* solid Fe(C10H14O2)(CO)3 (C10H14O2 has SMILES CC(=O)OC1=CC(C)(C)CC=C1), molecular crystal, space group P1̄, Z = 2 in the primitive cell: r2SCAN+rVV10//rev-vdW-DF2 (remark: the same calculation in rev-vdW-DF2 missed its lab check on differences between like compounds) static sublimation energy without vibrational contributions 115.7 kJ/mol, subl. enthalpy (298 K) 110.4 kJ/mol
* solid Os(C10H16)(cod) (C10H16 has SMILES C=C[CH-]CCC(C)=C([CH2-])C), molecular crystal, space group Pbca, 8 formula units per primitive cell, hypothetical packing copied from the Ru analogue: rev-vdW-DF2 (remark: this method missed its lab check on differences between like compounds; this functional's sublimation energies depend on the pseudopotentials) static sublimation energy without vibrational contributions 117.1 kJ/mol, ΔH_sub(298 K) estimated as ΔE_static − 2RT 112.2 kJ/mol, negative of the intermolecular contribution to the lattice energy (−U_inter) 120.1 kJ/mol, energy change upon gas-phase geometry optimization of a molecule extracted from the crystal -2.9 kJ/mol
* solid Hf(C5H5)2(CH6B)Cl (CH6B has SMILES [BH3-]C), molecular crystal, P21/c symmetry, primitive-cell Z = 8, hypothetical structure with the Zr analogue as template: rev-vdW-DF2 (remark: this method missed its lab check on differences between like compounds; this functional's sublimation energies depend on the pseudopotentials) static sublimation energy without vibrational contributions 118.6 kJ/mol, ΔH_sub(298 K) estimated as ΔE_static − 2RT 113.6 kJ/mol, negative of the intermolecular contribution to the lattice energy (−U_inter) 122.4 kJ/mol, energy change upon gas-phase geometry optimization of a molecule extracted from the crystal -3.8 kJ/mol
* the sublimation 1/2 In2(C7H16NO)2(tBu)4(s) → InC15H34NO(g) (C7H16NO has SMILES CC(C)(C)NCCC[O-]), molecular crystal, space group C2/c, 4 formula units per primitive cell, hypothetical packing copied from the Ga analogue, an ordered model of a disordered crystal: r2SCAN+rVV10//rev-vdW-DF2 (remark: the same calculation in rev-vdW-DF2 missed its lab check on differences between like compounds) static sublimation energy without vibrational contributions 136.3 kJ/mol, ΔH_sub(298 K) estimated as ΔE_static − 2RT 131.3 kJ/mol
* the sublimation 1/2 Cd2(C7H14NS2)4(s) → CdC14H28N2S4(g) (C7H14NS2 has SMILES CC(C)N(C(=S)[S-])C(C)C), molecular crystal, space group P21/c, 2 formula units per primitive cell: rev-vdW-DF2 (remark: this method missed its lab check on differences between like compounds; this functional's sublimation energies depend on the pseudopotentials) static sublimation energy without vibrational contributions 180.9 kJ/mol, subl. enthalpy (298 K) 177.5 kJ/mol
* sublimation 1/2 Zr2(hmds)2(NMe2)4Cl2(s) → ZrC10ClH30N3Si2(g), molecular crystal, space group C2/c, Z = 2 in the primitive cell: r2SCAN-D4//rev-vdW-DF2 (remark: the same calculation in rev-vdW-DF2 missed its lab check on differences between like compounds) static sublimation energy without vibrational contributions 109.8 kJ/mol, ΔH_sub(298 K) estimated as ΔE_static − 2RT 104.8 kJ/mol
* solid Re(C12H21N2)O3 (C12H21N2 has SMILES Cc1c(C(C)(C)C)n[n-]c1C(C)(C)C), molecular crystal, space group P21/c, Z = 4 in the primitive cell: r2SCAN+rVV10//rev-vdW-DF2 (remark: the same calculation in rev-vdW-DF2 missed its lab check on differences between like compounds) static sublimation energy without vibrational contributions 136.9 kJ/mol, ΔH_sub(298 K) estimated as ΔE_static − 2RT 131.9 kJ/mol
* solid Mo(hfac)3, molecular crystal, space group P-3, 6 formula units per primitive cell: r2SCAN+rVV10//rev-vdW-DF2 (remark: the same calculation in rev-vdW-DF2 missed its lab check on differences between like compounds) static sublimation energy without vibrational contributions 157.7 kJ/mol, ΔH_sub(298 K) estimated as ΔE_static − 2RT 152.8 kJ/mol
* solid Mg(thf)(C5H5)2, molecular crystal, space group C2/c, Z = 2 in the primitive cell: PBE0-D4//rev-vdW-DF2 (remark: the same calculation in rev-vdW-DF2 missed its lab check on differences between like compounds) static sublimation energy without vibrational contributions 115.6 kJ/mol, subl. enthalpy (298 K) 108.6 kJ/mol, D4 dispersion contribution to the static sublimation energy 103.5 kJ/mol
* solid La(C9H19N2)(C5Me5)2 (C9H19N2 has SMILES CCC(=NC(C)C)[N-]C(C)C), molecular crystal, P21/c symmetry, primitive-cell Z = 4, hypothetical structure with the Y analogue as template: r2SCAN-D4//rev-vdW-DF2 (remark: the same calculation in rev-vdW-DF2 missed its lab check on differences between like compounds) static sublimation energy without vibrational contributions 130.8 kJ/mol, ΔH_sub(298 K) estimated as ΔE_static − 2RT 125.8 kJ/mol, D4 dispersion contribution to the static sublimation energy 93.9 kJ/mol
* solid Ti(C13H21)2H (C13H21 has SMILES Cc1c(C)c(C)[c-](C(C)(C)C)c1C), molecular crystal, sp. gr. P1̄, Z_prim = 4, one ordered configuration of the disordered crystal: PBE0-D4//rev-vdW-DF2 (remark: the same calculation in rev-vdW-DF2 missed its lab check on differences between like compounds) static sublimation energy without vibrational contributions 110.4 kJ/mol, ΔH_sub(298 K) estimated as ΔE_static − 2RT 105.4 kJ/mol, D4 dispersion contribution to the static sublimation energy 134.3 kJ/mol
* solid Fe(C15H19)2 (C15H19 has SMILES CC(C)c1c[c-](C(C)C)c2ccccc12), molecular crystal, space group P21/c, Z = 4 in the primitive cell: r2SCAN-D4//rev-vdW-DF2 (remark: the same calculation in rev-vdW-DF2 missed its lab check on differences between like compounds) static sublimation energy without vibrational contributions 128.5 kJ/mol, ΔH_sub(298 K) estimated as ΔE_static − 2RT 123.5 kJ/mol, D4 dispersion contribution to the static sublimation energy 97.5 kJ/mol
* solid Y(C9H15O2)3(phen) (C9H15O2 has SMILES CC(C)C(=O)C=C([O-])C(C)C), molecular crystal, space group P21/c, 4 formula units per primitive cell, hypothetical packing copied from the Dy analogue: rev-vdW-DF2 (remark: this method missed its lab check on differences between like compounds; this functional's sublimation energies depend on the pseudopotentials) static sublimation energy without vibrational contributions 198.4 kJ/mol, ΔH_sub(298 K) estimated as ΔE_static − 2RT 193.5 kJ/mol, negative of the intermolecular contribution to the lattice energy (−U_inter) 222.8 kJ/mol, energy change upon gas-phase geometry optimization of a molecule extracted from the crystal -24.4 kJ/mol
* solid Os(cod)(C7H7F) (C7H7F has SMILES Cc1ccc(F)cc1), molecular crystal, space group P21/c, 4 formula units per primitive cell, hypothetical packing copied from the Ru analogue, an ordered model of a disordered crystal: PBE0-D4//rev-vdW-DF2 (remark: the same calculation in rev-vdW-DF2 missed its lab check on differences between like compounds) static sublimation energy without vibrational contributions 99.5 kJ/mol, subl. enthalpy (298 K) 94.2 kJ/mol, D4 dispersion contribution to the static sublimation energy 109.0 kJ/mol